First-principles data

| Formula | Symmetry | System | Method | Remark | Result |
|---|---|---|---|---|---|
| C₁₂H₁₁Cl₃CoN₆ | P1̄, triclinic | at 2 GPa | r2SCAN+D3(BJ) | - | min. optical phonon freq. at Γ (imag. as negative) 18.86 cm^-1 |
| dhcp aluminum | - | +2.25% biaxial strain in the (0001) plane | DFT-PBEsol | - | min. optical phonon freq. at Γ (imag. as negative) 87.91 cm^-1 |
| Ca₃MgZn₃ | Imm2, orthorhombic | - | PET-OMAD-S (machine-learned potential) | - | min. optical phonon freq. at Γ (imag. as negative) 61.38 cm^-1 |
| CoPtPd₂ | I4̄m2, tetragonal | - | PET-OMat-S (machine-learned potential) | - | min. optical phonon freq. at Γ (imag. as negative) 115.0 cm^-1 |
| Cu₂Co₂PtAl₅ | C2/m, monoclinic | - | PET-OMat-S (machine-learned potential) | - | min. optical phonon freq. at Γ (imag. as negative) 75.36 cm^-1 |
| Cd₄Sn₃Se₂Te₅ | R3m, rhombohedral | - | PET-OMat-S (machine-learned potential) | - | min. optical phonon freq. at Γ (imag. as negative) -38.39 cm^-1 |
| Ce₂NiRh₅B₂ | I4/mmm, tetragonal | - | MACE-MPA-0 (machine-learned potential) | - | min. optical phonon freq. at Γ (imag. as negative) 48.23 cm^-1 |
| Ca₃MgGe₄O₁₂ | Pm, monoclinic | - | rigid-ion Morse (force field) | - | min. optical phonon freq. at Γ (imag. as negative) 41.75 cm^-1 |
| Y3Tl | Pm-3m | +0.75% biaxial strain in the (111) plane | DFT (LDA) | - | min. optical phonon freq. at Γ (imag. as negative) 84.35 cm^-1 |
| Ge₃Si₃N₈ | R3, rhombohedral | - | DFT-PBEsol | - | min. optical phonon freq. at Γ (imag. as negative) 171.0 cm^-1; mean high-frequency relative permittivity 5.187; polarization-averaged long-wavelength refractive index 2.277; signed birefringence (nε − nω) 0.011 |
| Sn₆Al₂PN | C2/m, monoclinic | - | PET-OMat-S (machine-learned potential) | - | min. optical phonon freq. at Γ (imag. as negative) -174.3 cm^-1 |
| Ni3AuInBi | P-6m2 | - | DFT-PBEsol | - | min. optical phonon freq. at Γ (imag. as negative) -51.18 cm^-1 |
| MgIn₂ | I4/mmm, tetragonal | +4.5% uniaxial strain along [110] | MACE-MPA-0 (machine-learned potential) | - | min. optical phonon freq. at Γ (imag. as negative) 35.45 cm^-1 |
| COTe | R3m, rhombohedral | +1% uniaxial strain along [11-20] | rVV10 | doubtful: the differences between the cells may be largely numerical noise or rounding | min. optical phonon freq. at Γ (imag. as negative) 79.95 cm^-1 |
| TiMoNiAl₅ | P2, monoclinic | - | PET-OMat-S (machine-learned potential) | - | min. optical phonon freq. at Γ (imag. as negative) 101.5 cm^-1 |
| Nb3Ni4 | I4/mmm | - | MACE-MPA-0 (machine-learned potential) | - | min. optical phonon freq. at Γ (imag. as negative) 88.45 cm^-1 |
| GaAlPSb | P3m1, trigonal | - | DFT-PBEsol | - | min. optical phonon freq. at Γ (imag. as negative) 51.95 cm^-1 |
| SmMn2Sn2 | I4/mmm | - | SevenNet-0 (machine-learned potential) | not the ground state | min. optical phonon freq. at Γ (imag. as negative) 49.40 cm^-1 |
| YScCS | P6₃mc, hexagonal | - | PET-OMAD-S (machine-learned potential) | - | min. optical phonon freq. at Γ (imag. as negative) 84.98 cm^-1 |
| C₂₈H₁₂F₄N₄O₂S₂ | P1̄, triclinic | at 3 GPa | rVV10 | - | min. optical phonon freq. at Γ (imag. as negative) 58.49 cm^-1 |
| Bi₂CN₂O₂ | P3̄m1, trigonal | - | WC | - | min. optical phonon freq. at Γ (imag. as negative) 63.36 cm^-1 |
| NiAgPt5 | R3m | - | EAM (force field) | - | min. optical phonon freq. at Γ (imag. as negative) 31.73 cm^-1 |
| Sc₃GaSb₄Se₄Te₈ | Pm, monoclinic | - | PET-OMAD-S+D3(BJ) (machine-learned potential) | - | min. optical phonon freq. at Γ (imag. as negative) 30.10 cm^-1 |
| HZO (HfZrO₄) | P4̄m2, tetragonal | +2.4% biaxial strain in the (001) plane, other dimensions held | DFT-PBEsol | - | min. optical phonon freq. at Γ (imag. as negative) -46.64 cm^-1; mean high-frequency relative permittivity 5.382; polarization-averaged long-wavelength refractive index 2.320; signed birefringence (nε − nω) -0.174 |